First-principles data

1. amorphous SiO2 surface with an OH density of 4.1 nm⁻², reaction O-H* + Ru(acac)3 → O-Ru(acac)2* + Hacac (Ru(acac)3 = tris(acetylacetonato)ruthenium) at a full inhibitor layer of bis(dimethylamino)dimethylsilane (bound by SiMe2(NMe2)2 + H* → SiC4H12N* + C2H7N; 2.1 per nm²), less one molecule per cell,, 1.45 nm² of surface per supercell: optB88-vdW//r2SCAN+rVV10 (remark: not checked against measurements; one patch of a glass that a learned potential made; the reference layer relaxed to a lower form; the slab has a lower form) ΔE‡ relative to the separated reactants -0.43 eV, energy barrier with respect to the adsorbed state 1.27 eV, reaction energy to the adsorbed products, relative to the separated reactants -0.92 eV, ΔE_rxn (separated reactants → separated products) 0.35 eV
2. O vacancy in a-InGaZnO4 (quench rate 270 K/ps), 168-atom supercell, sample 5: r2SCAN + transition-state theory (remark: a learned potential made the glass; not checked against measurements; corrected for the glass's own relaxation; a lower path may be missing) E_a from an Arrhenius fit of the defect diffusivity over 100–400 °C, charge state +2 0.90 eV, lg(D_0 / cm² s⁻¹), charge state +2, Arrhenius fit over 100–400 °C -3.1
3. amorphous HfO2 with 6.7 OH per nm², Cl atom (bonded to Mo) of intact adsorbed MoO2Cl2, coverage 0.84 per nm²: r2SCAN ΔSCF on r2SCAN+rVV10 geometries (remark: its lab check passed, but had no case like this; one small patch, and a learned potential made the glass) Cl 2p3/2 binding energy (referenced to the vacuum level of the adsorbate-free surface, calibrated to one measured line) 203.60 eV
4. clean W(110) surface, O atom (bonded to 3 W of the surface; one of 4 alike) of reacted RuO4 (split into Ru (on W) and 4 × O (on W)), coverage 0.88 × 10¹⁴ cm⁻²: r2SCAN ΔSCF on r2SCAN+rVV10 geometries (remark: not checked against measurements; other products may be lower) BE(O 1s) + Φ(adsorbate-free surface) − BE(O 1s, O bonded to Ru in RuO4 gas) -3.97 eV, ΔBE_initial(O 1s) vs. O bonded to Ru in RuO4(g), with Φ of the adsorbate-free surface added -1.11 eV, final-state relaxation contribution to the O 1s chemical shift from oxygen bonded to ruthenium in the free RuO4 molecule, vacuum-referenced by adding the adsorbate-free surface's work function -2.86 eV
5. uncovered W(110) vs. NH2/NH-terminated amorphous Si3N4 (4.3 and 4.3 per nm² respectively), initial uptake of MoCl5 after the inhibitor trimethylamine (100 Pa; a layer with a one-molecule gap in each cell wherever it stays), 10 Pa precursor partial pressure: transition-state theory on rev-vdW-DF2//r2SCAN+rVV10 (no better than guessing on published processes) (remark: this method missed its lab check on sticking probabilities; first steps on ideal surfaces, not a film's selectivity; one patch of a glass that a learned potential made; the limits are for a further step that takes 1 s or no time; the slab has a lower form; this approach missed its lab check on selectivity; uptake on Si3N4 may be too high; uptake on W(110) is rough) lower estimate of log10 of the relative uptake rate, W(110) vs. Si3N4, at T = 550 °C 0.4, upper limit of log10(R_W(110)/R_Si3N4) for uptake at 550 °C 1.4
6. clean Mo(110) surface, MoO2Cl2 adsorbed on a full inhibitor layer of acetylacetone (enol) (bound by Hacac → C5H7O2* + ½ H2; 3.3 per nm²), less one molecule per cell,, 1.54 nm² of surface per supercell: r2SCAN+rVV10 (remark: not checked against measurements) energy of molecular adsorption, with negative values meaning bound -3.30 eV
7. free-standing (001) slab of nonpolar orthorhombic (Pbcn) ZrO2 with 6 cation layers, 5.0 x 5.6 x 5.2 Å reference cell for hkl, uncovered surfaces: HSE06 on r2SCAN+rVV10 geometries (remark: not checked against measurements) parent-crystal ΔE vs. bulk monoclinic (P21/c) 112.1 meV per cation
8. the reaction Ru(acac)2(CO)2* → Ru(acac)2(CO)* + CO* on Ru(0001) precovered with 7.5 H per nm², 1.59 nm² cell, acac: acetylacetonate: r2SCAN+rVV10//rev-vdW-DF2 (remark: the same calculation in rev-vdW-DF2 missed its lab check on clean surfaces' barriers) E_a from the adsorbed reactant 0.18 eV, ΔE_TS relative to the clean surface (gas-phase reference for both) 0.40 eV
9. gas-phase dissociation PH2(SiMe3) → PH2 + SiMe3: PBE0-D3(BJ)//ωB97X-D3(BJ) (remark: not checked against measurements) ΔE_diss(0 K) 3.14 eV
10. Σ5 (210)[001] symmetric tilt grain boundary of Cu3Au-type Al3Sc with substitutional Co on Sc sites, GB solute coverage = 2.68 atoms nm⁻²: LAK + Landauer transport (remark: the same calculation in r2SCAN missed its lab check on pure metals' clean boundaries; may not be converged) excess specific resistance relative to the clean boundary 1.1 fΩ m², areal resistance 2.66 fΩ m², mean reflection coefficient for electrons 60.4 %, area-normalised Landauer conductance, G/A 0.2272 ×10¹⁵ S/m²
11. elementary step CCHCHO* + * → CCHCO* + H* on Ir(111): optB88-vdW//rev-vdW-DF2 (remark: the same calculation in rev-vdW-DF2 missed its lab check) E_a from the adsorbed reactant 0.71 eV
12. silicon-I, N-vacancy complex (N_Si–v_Si), most favourable atomic arrangement for each defect charge: DD-r2SCAN (remark: the spin is unsure) relaxation volume in charge state -1 with the Fermi level at the valence band maximum -40.1 Å^3, relaxation volume at charge -1, Fermi level at the bottom of the conduction band -37.4 Å^3, minimum dE_f/dε over defect orientations for biaxial tensile strain in the (001) plane, q = -1, E_F at the VBM 219 meV/%, (dE_f/dε_∥)_max over orientations, (001) biaxial strain, tension positive, q = -1, E_F = E_VBM 361 meV/%, strain derivative of the defect formation energy for uniaxial stress along [110] (tensile strain positive), charge state -1, E_F at the VBM, minimum over defect orientations 41 meV/%, formation energy change per unit tensile strain under [110] uniaxial stress, highest value over orientations, q = -1, E_F at the valence band maximum 297 meV/%
13. amorphous Si3N4 with 4.3 NH2 and 4.3 NH per 100 Å² of surface, full inhibitor layer of acetic acid (bound by AcOH + NH2* → C2H3O2* + NH3), surface cell area 1.16 nm², 4.3 molecules nm⁻²: HSE06-D3(BJ)//r2SCAN+rVV10 (remark: r2SCAN+rVV10 missed its lab check on layers' densities and losses; one patch of a glass that a learned potential made; the slab has a lower form) average ΔE of reaction per molecule -0.51 eV, energy change on re-adsorption of the most loosely bound inhibitor molecule -0.37 eV